compound; symmetry; case; method; remark; result
NaLiZnO2; C2/m; (100) surface, 5.3 Å film; DFT (PBEsol); -; calculated bandgap 1.9 eV
In₂AlNP₂ (010) surface; #44; 3.9-Å-thick slab; r²SCAN+D3(BJ); -; electron affinity χ 3.7 eV
Pb5SSe2Te2; Imm2; -; hybrid DFT (HSE06); -; calculated bandgap 0.8 eV
Hf2Zr2Al3; P6/mmm; -; DFT (r2SCAN); -; "a-axis lattice constant 5.377 angstrom; c 5.423 angstrom"
TiClI2; Cmcm; neutral Cl vacancy, 32-atom cell; r²SCAN+D3(BJ); -; highest spin magnetic moment among all atomic sites 1.037 μ_B
VMoIr6; P-6m2; Cu substituting for Ir (site 2 of 2), 16.7% Cu; r²SCAN+SOC; -; near-Fermi-level density of states (DOS, window half-width ≈ 0.4 eV) 0.660 states/eV per atom
Ba4Pb2Bi5; P2/m; -; HISS; -; volume per atom 39 Å^3/atom
Mg5AgSn4; P4/mmm; -; PET-OMAD-S (machine-learned potential); -; "G_H 11.78 GPa; Young's modulus E in the Hill approximation 32.74 GPa; second-order elastic constant C11 74.85 GPa; second-order elastic constant C12 31.64 GPa; second-order elastic constant C13 43.19 GPa; second-order elastic constant C33 62.13 GPa"
Cd5Zn3Se2Te6; R3m; neutral Cd vacancy (site 1 of 5), 48-atom cell, from the pure elements; MACE-MPA-0+D3(BJ) (machine-learned potential); -; energy of formation 1.4 eV
magnesium cadmium mercury telluride MgCdHg₃Te₅; #8; P substituting for Te (next to 3 Cd and 1 Hg), 1/15 substitution; DFT (r2SCAN); -; "calculated maximum bandgap in the neighbourhood of the Fermi energy 0.219 eV; calculated E_LUMO − E_HOMO 0.000 eV"
lithium barium thorium sulfide Li₂Ba₂ThS₅; #12; (100) face, 12.0-Å-thick slab; DFT (r2SCAN); -; electron affinity χ 2.6 eV
NbMoCo₄ intermetallic; #187; neutral Mo vacancy, 36-atom host supercell, chemical potentials taken from the elemental phases; PET-OMat-S (machine-learned potential); -; energy of formation 2.1 eV
SrYAgSTe₂; #63; neutral antisite Ag on the Y sublattice, 36-atom host supercell, chemical potentials taken from the elemental phases; DFT (r2SCAN); -; energy of formation 5.7 eV
manganese germanide Mn₃Ge; #194; Si substituting for Ge, 1/6 substitution; DFT (r2SCAN); -; "near-Fermi-level density of states (DOS, window half-width ≈ 0.4 eV) 0.641 states/eV per atom; spin polarization ratio near the Fermi energy -24.20 %; total spin moment per cell 59.85 μ_B; highest spin magnetic moment among all atomic sites 3.458 μ_B"
barium sulfide BaS₃; #41; (100) face, 10.3-Å-thick slab; DFT (LDA); -; ionization potential 4.4 eV
yttrium indium nitride Y₃InN₂; #194; -; AM05; -; near-Fermi-level density of states (DOS, window half-width ≈ 0.4 eV) 0.416 states/eV per atom
KHSeO₃ (110) surface; #2; 10.0-Å-thick slab; DFT (LDA); -; E_surf 0.4 J/m²
Cd3ZnS3Se; Pmm2; -; DFT (PBEsol); -; volume per atom 24 Å^3/atom
Mg2CuAl; -; (0001) film, about 13 Å thick (on the ordered crystal's own axes), with Cd for the outermost Mg; hybrid DFT (HSE06); -; WF 3.5 eV
Cu₂SnGeO₆; #25; -; r²SCAN+D3(BJ); doubtful: the cell and its end members may not have kept one structure; energy of mixing ΔE_mix (reference states: CuGeO₃ and CuSnO₃, both in space group Pmma) 86.88 meV per atom
Sc₄AsTe₃; #139; Br substituting for Te (site 1 of 2), 1/12 substitution; DFT (LDA); doubtful: it includes the strain energy of another functional's geometry; substitution energy E_sub 0.0 eV
La₄CSe₃ (110) surface; #13; 10.7-Å-thick slab; r²SCAN+D3(BJ); -; near-Fermi-level density of states (DOS, window half-width ≈ 0.2 eV) 0.396 states/eV per atom
La₂FeIn₈ intermetallic; #123; Mn substituting for Fe, 1/4 substitution; DFT (PBEsol); not the ground state; substitution energy E_sub 0.0 eV
Pt₄Ag intermetallic; #12; (100) face, 12.2-Å-thick slab; DFT (r2SCAN); -; E_surf 1.9 J/m²
IrNi₆Cu intermetallic; #123; Zn substituting for Ir, 1/4 substitution; DFT (r2SCAN); -; "near-Fermi-level density of states (DOS, window half-width ≈ 0.4 eV) 0.981 states/eV per atom; spin polarization ratio near the Fermi energy -53.29 %; total spin moment per cell 18.52 μ_B; highest spin magnetic moment among all atomic sites 1.022 μ_B"
BaSI; #12; -; hybrid DFT (HSE06); -; formation energy per atom -1.8 eV per atom
PdNb₂S₂Se₄; #12; 2D slab, 1 monolayer; hybrid DFT (HSE06); doubtful: it includes the strain energy of another functional's geometry; formation energy per atom -0.9 eV per atom
LaYSeS (112̄0) surface; #160; 8.0-Å-thick slab; DFT (PBEsol); -; E_surf 1.1 J/m²
La4As2TeS; Imma; -; r²SCAN+SOC; -; near-Fermi-level density of states (DOS, window half-width ≈ 0.4 eV) 0.417 states/eV per atom
MgScNi intermetallic; -; (001)-oriented slab, ≈8-Å-thick layer with the outermost Mg substituted by Cd, indices in the ordered crystal's lattice basis; DFT (PBEsol); -; WF 3.7 eV
ScPtAu; I4mm; Ti substituting for Sc, 20% Ti; hybrid DFT (HSE06); -; near-Fermi-level density of states (DOS, window half-width ≈ 0.4 eV) 0.374 states/eV per atom
ruthenium silver fluoride RuAgF₆; #148; neutral Ru vacancy, supercell of 32 atoms; DFT (PBEsol); -; "total spin moment per cell 8 μ_B; highest spin magnetic moment among all atomic sites 1.915 μ_B"